## In3AsSb2 (P-3m1), (11-20) surface, 8.2 Å film
PBEsol+D3(BJ) results
remark: doubtful
electronic DOS in a window of about ±0.2 eV centered on the Fermi energy: 0.389 states/eV per atom

## W2ReS6 (#8), 2D sheet, 2-layer slab
PBE+D3(BJ) results
electronic DOS in a window of about ±0.2 eV centered on the Fermi energy: 0.482 states/eV per atom